DFT results

formula & space group & case & theory & remark & result \\
\hline
SiClI surface species on a NiSi$_2$(111) slab with silicon termination & - & - & RPBE//rev-vdW-DF2 & the same calculation in rev-vdW-DF2 missed its lab check; some starts fell apart, so it may be short-lived & formation energy w.r.t. HCl(g) + SiH$_4$(g) + HI(g) + H$_2$(g) -1.29 eV \\
ZnInGaO$_4$ & No. 160 & Mg incorporated on the In sublattice, ordered model, charge -1, no free-carrier scattering, 1e20 defects/cm³, averaged over directions & PBEsol (partly with r²SCAN force constants) + T-matrix and Boltzmann transport & the same calculation in r2SCAN missed its lab check on dopants that give free carriers; the defect's scattering is probably a little low; the real, disordered material conducts heat much less well & κ$_{lat}$ at 300 K with the defect modeled as a pure force-constant perturbation 22.1 W m-1 K-1 \\
Pt at the bcc Mo Σ5 (310)[001] symmetric tilt GB & - & one solute atom per 0.78 nm² & r²SCAN & only its sign was checked against measurements & effect of solute on work of separation, per solute atom, Rice-Wang (positive = cohesion-enhancing, negative = embrittling), ground-state solute site on either fracture surface -0.84 eV; change in ideal work of separation per area, solute in its most stable free-surface site on either side -0.17 J/m² \\
Br atom loss from gaseous CoClBr$_2$ to form CoClBr & - & - & CCSD(T)//ωB97X-D3(BJ) & not checked against measurements; some of this molecule's thresholds have a large triples correction & energy required to break the bond at T = 0 K 1.32 eV \\
amorphous SiOCN network in which 11% of the atoms are hydrogen (simulation cell Si$_{40}$O$_{40}$N$_{18}$C$_{10}$H$_{14}$) & - & reaction Si-N + H2 → Si-H + H-N of one molecule with one Si-N bond, at one 1.73 Å bond picked for a low transition state, with the attacked Si bonded to 2 O, 1 N and 1 C, and the leaving N to 3 Si at angles of 107° and 135° to the bond & PBE0-D3(BJ) on r²SCAN+rVV10 geometries & the glass is a bond-switching model; the attacked bond doesn't fully break & calculated zone-centre energy gap of the cell at the product geometry 6.66 eV \\
HfC & Fm-3m & Cu on C's site, rich limits set by the pure elements or spontaneous vacancies, ignoring other compounds & RPBE on r²SCAN geometries & not checked against measurements & heat of solution of bulk copper at the Hf-rich limit 2.19 eV; heat of solution of bulk copper at the C-rich limit 3.31 eV \\
gaseous Mo(OH)2 & - & name: dihydroxomolybdenum & ωB97M-V//ωB97X-D3(BJ) & - & ground-state 2S + 1 value 5 \\
dissociative electron attachment to gas-phase HfF$_4$(PH$_3$) giving HfF$_3$(PH$_3$)⁻ (a weakly bound complex of fragments) + F & - & - & B2GP-PLYP-D3(BJ)//ωB97X-D3(BJ) & not checked against measurements & thermochemical threshold at 0 K 6.08 eV \\
dissociative (e,2e) reaction of gas-phase WH$_3$ leading to neutral WH$_2$ and the H⁺ ion & - & - & CCSD(T)//ωB97X-D3(BJ) & not checked against measurements & thermochemical threshold at 0 K 16.47 eV \\
amorphous In-Ga-Zn oxide (In:Ga:Zn = 3:1:2) & - & O atom (neighbours Zn at 1.97 Å (which has 4 O), In at 2.10 Å (6 O), In at 2.25 Å (6 O), In at 2.60 Å (6 O)), defect-free, quenched sample 3, 1 eV broadening, energy scale calibrated to ZnO's measured peak & LAK with a full core hole on r²SCAN geometries & such values missed their lab check; a learned potential made the glass & leading-edge position of the O K-edge XAS at σ$_{abs}$ = 0.25 Mb 531.11 eV; normalized first moment of the O K-edge XAS spectrum over 528–548 eV 538.14 eV; energy of the 1st of 2 peaks in the oxygen K-edge X-ray absorption spectrum 533.1 eV; energy position of oxygen K-edge XANES peak 2 of 2 537.5 eV \\
c-BN & - & interstitial B, charge -1, atom: N with 3 B at 1.32 to 1.37 Å, 1.3 Å from the defect & PBEsol ΔSCF on r²SCAN geometries & such values missed their lab check & E$_B$(N 1s) − E$_B$(N 1s, perfect crystal) -4.34 eV \\
cerium-doped Hf$_{0.25}$Zr$_{0.75}$O$_2$ in the polar Pca2_1 phase, Ce on 3.12% of cation sites & - & stress-free, one quasi-random Zr24Hf7CeO64 cell, uniform polarization reversal with the polar and spacer layers swapping roles & r²SCAN+rVV10 & another path to the same state is lower & volume per cation site (TS) 36.37 Å^3; calculated electronic band gap (at the transition state) 2.56 eV \\
breakdown of Rh(PF$_3$)$_4$ already adsorbed on rhodium (111) into Rh(PF$_3$)$_3$* and PF$_3$* & - & - & r²SCAN+rVV10//rev-vdW-DF2 & the same calculation in rev-vdW-DF2 missed its lab check; the slab's lower magnetic state isn't used & forward barrier E$_a$,fwd, referenced to the adsorbed reactant 0.13 eV \\
Pt(111) (clean surface) & - & ordered monolayer of the thiol C8H18S (R-SH → RS* + ½ H2, R = octyl), 5 molecules per nm², 1 per cell & optB88-vdW on rev-vdW-DF2 geometries & this kind of calculation missed its lab check; such changes were mostly too negative; noisy by about 0.05 eV & ΔWF upon coating -2.31 eV \\
single gas-phase pair of neutral Sb and Ir atoms & - & lowest electronic state found, relative to the separate atoms & scalar-relativistic PBE0 & not checked against measurements & two-body interaction energy at 0.9 Å separation 491.2 eV; two-body interaction energy at 1 Å separation 311.1 eV \\
hydroxylated monoclinic HfO2(-111), with 2.3 terminal OH and 2.3 bridging OH per nm² & - & O atom (bonded to Ru; one of 2 alike) of intact adsorbed RuO4, coverage 0.76 per nm² & PBEsol ΔSCF on r²SCAN+rVV10 geometries & its lab check passed, but had no case like this; less sure, as electrons probably drifted into a level that the hole pulls down & E$_B$(O 1s) (adsorbate-free surface E$_{vac}$ = 0, calibrated to one experimental line) 536.23 eV; O 1s chemical shift referenced to the substrate's own O 1s line 0.88 eV \\